rocksalt hafnium nitride | PBEsol | bulk modulus: 293 GPa; vs measured: bulk modulus = 306 GPa (rock salt)
TiSi₄C₅ (space group I-4m2, tetragonal) | GFN1-xTB (tight binding) (remark: without LO-TO splitting) | top optical phonon: 770 cm-1
GaBP2 (space group R3m) | PBE | energy of formation: -0.15 eV/atom
Nb2S3Se (space group P3m1) | optB88-vdW | density of states within about 0.2 eV of the Fermi level: 0.936 states/eV per atom
SiC (silicon carbide) (space group P2₁, monoclinic) | PBEsol | mean distance from the C site to its 4 nearest neighbours: 1.853 Å
ordered Mg₀.₅Zn₀.₅Se (space group P3m1, trigonal), +2.25% uniaxial strain along [11-20] | r²SCAN | hole mass (harmonic mean over directions): 0.415 m_e | energy relative to the unstrained cell: 2.249 meV/atom | uniaxial stress, positive in tension: 1.288 GPa
ordered Sn₀.₅Ge₂.₅N₄ (space group F-43m, cubic), +1.6% uniaxial strain along [001] | WC | calculated band gap: 1.22 eV
VTiSi (space group R3m, rhombohedral), at 12 GPa | PBEsol | lattice constant a: 6.707 Å | lattice constant c: 13.11 Å | density: 4.952 g/cm³ | mean distance to the nearest neighbour: 2.366 Å | shortest distance from Ti to its first shell of neighbours: 2.374 Å | longest distance from Ti to its first shell of neighbours: 2.736 Å
GeSi₄C₇ (space group P-6, hexagonal) | GFN1-xTB (tight binding) (remark: doubtful: it relaxed to a cell whose proportions differ from the given one's by over 8%) | calculated smallest direct gap: 0.684 eV
ordered NiSi₀.₂₅Ge₀.₇₅ (space group R3, rhombohedral) | MACE-MPA-0 (machine-learned potential) | lowest optical phonon at the zone centre (negative if imaginary): 103.7 cm⁻¹
Ni₃C (nickel carbide) (space group Pnma, orthorhombic), +2.4% uniaxial strain along [001] | PET-MAD-S 1.6 (machine-learned potential) | volume: 9.1 Å³/atom
Ni₃IrGe₂Si₂ (space group Pm, monoclinic), at 3 GPa | PET-OMAD-S (machine-learned potential) | volume: 12.9 Å³/atom
CdLi₂SiTe₄ (space group I-4, tetragonal) | PBE | calculated smallest direct gap: 1.735 eV
BaZnOS (barium zinc oxysulfide) (space group Cmcm, orthorhombic) | r2SCAN+D3(BJ)-ATM (remark: doubtful: it includes the strain energy of another functional's geometry) | energy of formation: -2.11 eV/atom
Ga₆ZnSiN₈ (space group Pm, monoclinic) | HSE06 | calculated smallest direct gap: 3.075 eV
Sn₃Si₂GeO₁₂ (space group P2, monoclinic), at 2.5 GPa | r²SCAN | volume: 13.1 Å³/atom
spinel ZnGa2O4 (space group Fd-3m) | PBEsol | density: 6.130 g/cm³ | mean distance to the nearest neighbour: 1.980 Å | lattice constant a: 8.352 Å | mean distance from the Ga site to its 6 nearest neighbours: 1.997 Å; vs measured: density = 6.17 g/cm³ (spinel, single crystal), a = 8.335 Å (spinel)
ordered Ge₀.₇₅Si₀.₂₅ (space group P-4m2, tetragonal), +1.5% shear strain between [100] and [001] | PBEsol (remark: without LO-TO splitting) | top optical phonon: 397 cm-1
AlGaIn₂O₆ (space group R3, rhombohedral) | LDA | mean electron mass: 0.23 m_e
AlRu₅Ta₂Ti₂ (space group Amm2, orthorhombic), +1% uniaxial strain along [001] | MACE-MPA-0 (machine-learned potential) | energy relative to the unstrained cell: 1.158 meV/atom | uniaxial stress, positive in tension: 2.490 GPa
ordered WSe₁.₂₅Te₀.₇₅ (space group Cm, monoclinic), +1.6% biaxial strain in the (100) plane | PBE+D3(BJ) | volume: 22.1 Å³/atom
W₄Ti (space group R-3m, rhombohedral) | PET-OMat-S (machine-learned potential) | bulk modulus: 252 GPa
Ni₂Ge (dinickel germanide) (space group P6₃/mmc, hexagonal), +2% uniaxial strain along [0001] | PET-OMAD-S (machine-learned potential) | energy relative to the unstrained cell: 3.110 meV/atom | uniaxial stress, positive in tension: 4.250 GPa
GaAg₂Li (space group Fm-3m, cubic) | PET-MAD-S 1.6 (machine-learned potential) | lowest optical phonon at the zone centre (negative if imaginary): 99.42 cm⁻¹
Nb₃TaAs₂P₂ (space group Pmm2, orthorhombic) | LDA | energy of formation: -0.89 eV/atom
In3GaP4 (space group Cmmm) | PBEsol | density: 5.761 g/cm³ | mean distance to the nearest neighbour: 2.644 Å | lattice constant a: 7.617 Å | lattice constant b: 10.75 Å | lattice constant c: 3.788 Å | mean distance from the P site to its 6 nearest neighbours: 2.688 Å
Ag₆YLu (space group R-3m, rhombohedral) | SevenNet-l3i5 (machine-learned potential) | volume: 20.6 Å³/atom
GeCSe₄ (space group Cc, monoclinic), +1.12% shear strain between [100] and [010] | PBE | mean distance to the nearest neighbour: 2.124 Å | shortest distance from Ge to its first shell of neighbours: 2.393 Å | longest distance from Ge to its first shell of neighbours: 2.471 Å
Zn₂HgMgO₄ (space group P3m1, trigonal), +6.75% shear strain between [0001] and [1-100] | r2SCAN0 | calculated band gap: 1.96 eV
Zr4In2BO (space group P-3m1), at 8 GPa | PBEsol | calculated band gap: 0.00 eV
NiCoScO₄ (space group Pmc2₁, orthorhombic) | r²SCAN | calculated gap between filled and empty bands at the mesh's k-points, which can be wider than the band gap (0 if under 0.1 eV): 0.00 eV
Al₂CuIr (space group P4/mmm, tetragonal) | LDA | density of states within about 0.2 eV of the Fermi level: 0.286 states/eV per atom